{"formula": "Zr₃IrRhAuZn₃", "sg": "P3", "case": "neutral Rh-on-Zr antisite defect (RhZr), 27-atom supercell", "xc": "PBEsol", "density of electronic states g(E) within roughly 0.4 eV on either side of the Fermi level [states/eV per atom]": 0.573}
{"formula": "Ti₅Ru₄Ga", "sg": "P4/mmm", "case": "(110) surface, thickness t = 8.7 Å", "xc": "HSE06", "WF [eV]": 4.72}
{"formula": "NiCu₅", "sg": "P3̄m1", "case": "(112̄0) surface, thickness t = 3.8 Å", "xc": "PBEsol", "calculated energy band gap [eV]": 0.00}
{"formula": "YAu₂Al₃", "sg": "P6/mmm", "case": "neutral Al vacancy (VAl), 54-atom supercell", "xc": "r2SCAN", "density of electronic states g(E) within roughly 0.4 eV on either side of the Fermi level [states/eV per atom]": 0.280}
{"formula": "HfPdCu", "case": "(110) slab, ~7 Å thick, outermost Cu replaced by Mn", "xc": "HSE06", "net magnetization [μB/atom]": 0.93}
{"formula": "Mg₂SiO₄", "sg": "Cmc2₁", "case": "Ga atom occupying a Si lattice site (GaSi), 1-in-6 replacement", "xc": "r2SCAN", "unit-cell parameter a [Å]": 2.777, "lattice constant b [Å]": 9.444, "cell parameter along the c axis [Å]": 9.443, "average distance from the dopant site to its 6 nearest neighbors [Å]": 1.974, "relative variation of the volume per atom [%]": 2.025}
{"formula": "Fe₆Co₂N", "case": "(101) slab, slab thickness of about 8 Å, indexed in the ordered cell, Co atoms nearest the surface replaced with Cu", "xc": "HSE06", "net magnetization [μB/atom]": 2.23}
{"formula": "BaMn₂PAs", "sg": "I4mm", "case": "Ge atom occupying an As lattice site (GeAs), 1-in-5 replacement", "xc": "r2SCAN", "near-EF spin polarization [%]": 2.50, "largest on-site spin moment [μ_B]": 3.147}
{"formula": "SrNi₂ZnF₈", "sg": "Cmmm", "case": "H atom occupying a F lattice site (HF) (next to 2 Ni and 1 Zn), 1-in-32 replacement", "xc": "HSE06", "unit-cell parameter a [Å]": 6.819, "lattice constant b [Å]": 7.138, "cell parameter along the c axis [Å]": 6.530, "average distance from the dopant site to its 3 nearest neighbors [Å]": 1.845, "relative variation of the volume per atom [%]": 0.090}
{"formula": "IrAl3", "sg": "P63/mmc", "case": "Hf substituting for Ir, 12.5% Hf", "xc": "PBEsol", "density of electronic states g(E) within roughly 0.4 eV on either side of the Fermi level [states/eV per atom]": 0.202}
{"formula": "Ca₂SnO₄", "sg": "Pbam", "case": "Rh atom occupying a Ca lattice site (RhCa), 1-in-8 replacement", "xc": "r2SCAN", "calculated HOMO-LUMO gap [eV]": 1.337}
{"formula": "Zr₄NiSn", "sg": "P4/mcc", "case": "Sb atom occupying a Sn lattice site (SbSn), 1-in-4 replacement", "xc": "HSE06", "ΔE_sub [eV]": -0.70}
{"formula": "SrPtSb", "sg": "P6̄m2", "case": "(112̄0) surface, thickness t = 6.8 Å", "xc": "PET-MAD-S 1.6 (machine-learned potential)", "surface energy per unit area [J m⁻²]": 0.94}
{"formula": "Y₄GeSnSe₂", "sg": "I4̄m2", "case": "neutral Se-on-Ge antisite defect (SeGe), 32-atom supercell", "xc": "r2SCAN", "mean outward NN displacement Δr around the defect [Å]": 0.077, "maximum change in position of a host atom [Å]": 0.087}
{"formula": "HgP₂", "sg": "P4₃2₁2", "xc": "HSE06", "unit-cell parameter a [Å]": 5.291, "cell parameter along the c axis [Å]": 19.73, "ρ [g/cm³]": 6.315, "mean distance to the closest neighbouring atom [Å]": 2.286, "minimum distance between any two atoms [Å]": 2.172}
{"formula": "Ba₄PtP", "case": "(001) slab, with a thickness of about 10 Å, orientation given in the ordered crystal's own axes", "xc": "HSEsol", "calculated energy band gap [eV]": 0.00}
{"formula": "InSnI₃", "sg": "C2/m", "case": "(110) surface, thickness t = 4.3 Å", "xc": "HSE06", "mean distance to the closest neighbouring atom [Å]": 2.961, "distance between the top and bottom atomic planes of the slab [Å]": 3.802, "minimum distance between any two atoms [Å]": 2.851}
{"formula": "6R-TaS₂", "case": "F atom occupying a S lattice site (FS) (site 4 of 4), 1-in-16 replacement", "xc": "r²SCAN+D3(BJ)", "unit-cell parameter a [Å]": 3.333, "cell parameter along the c axis [Å]": 35.97, "average distance from the dopant site to its 3 nearest neighbors [Å]": 2.305, "relative variation of the volume per atom [%]": -0.005}
{"formula": "ZnPo", "sg": "F4̄3m", "case": "neutral Po vacancy (VPo), 32-atom supercell", "xc": "SCAN0", "calculated largest Eg near the Fermi energy [eV]": 1.736, "calculated HOMO-LUMO gap [eV]": 1.736}
{"formula": "Pb3O4", "sg": "Pbam", "case": "Br substituting for Pb (site 2 of 2), 1 in 12", "xc": "r²SCAN+rVV10", "net spin magnetic moment per cell [μ_B]": 0.995, "largest on-site spin moment [μ_B]": 0.178}
{"formula": "Mg₂C₃", "sg": "C2/m", "xc": "HISS", "calculated largest Eg near the Fermi energy [eV]": 2.649, "calculated HOMO-LUMO gap [eV]": 2.649}
{"formula": "In₃Al₃N₂As₄", "sg": "P3m1", "case": "S atom occupying an As lattice site (SAs) (site 3 of 4), 1-in-12 replacement", "xc": "PET-OMAD-S (machine-learned potential)", "ΔE_sub [eV]": -1.16}
{"formula": "BaAuGe", "sg": "P213", "xc": "LDA", "density of electronic states g(E) within roughly 0.4 eV on either side of the Fermi level [states/eV per atom]": 0.486}
{"formula": "ScAuSn", "sg": "P6₃mc", "case": "(101̄0) surface, thickness t = 3.9 Å", "xc": "AM05", "calculated energy band gap [eV]": 0.00}
{"formula": "CoRhSb₄", "sg": "Pc", "xc": "r2SCAN", "atomic volume [Å^3/atom]": 21.1}
{"formula": "Sc₄AsSb₃", "sg": "Cmmm", "case": "neutral Sb-on-As antisite defect (SbAs), 32-atom supercell", "xc": "r2SCAN", "mean outward NN displacement Δr around the defect [Å]": 0.109, "maximum change in position of a host atom [Å]": 0.115}
{"formula": "Au12AgZn3", "sg": "P4/mmm", "case": "neutral Au vacancy (site 2 of 5), 32-atom cell", "xc": "PBEsol", "density of electronic states g(E) within roughly 0.4 eV on either side of the Fermi level [states/eV per atom]": 0.289}
{"formula": "HfTi₃Ga₂", "sg": "Pmc2₁", "case": "neutral Ti-on-Ga antisite defect (TiGa) (next to 1 Hf and 8 Ti), 24-atom supercell", "xc": "PBEsol", "density of electronic states g(E) within roughly 0.4 eV on either side of the Fermi level [states/eV per atom]": 1.203}
{"formula": "Nb₂PdAl₃", "sg": "P6₃/mmc", "xc": "PBEsol", "elastic modulus C33 [GPa]": 313.5, "elastic modulus C44 [GPa]": 100.5, "Voigt-Reuss-Hill Poisson ratio ν_VRH": 0.246, "speed of sound (longitudinal, polycrystalline) [km/s]": 6.752, "isotropic aggregate VS [km/s]": 3.920, "Debye temperature (elastic) [K]": 520.5}
{"formula": "CaTi₂O₅", "sg": "P1̄", "xc": "PBEsol", "atomic volume [Å^3/atom]": 12.2}
{"formula": "CuSnSb₂", "sg": "I4̄2d", "case": "(110) surface, thickness t = 4.3 Å", "xc": "PBEsol", "WF [eV]": 4.66}
{"formula": "ScNiGa₂", "sg": "Cmcm", "case": "(001) surface, thickness t = 9.6 Å", "xc": "r2SCAN", "density of electronic states g(E) within roughly 0.2 eV on either side of the Fermi level [states/eV per atom]": 0.568}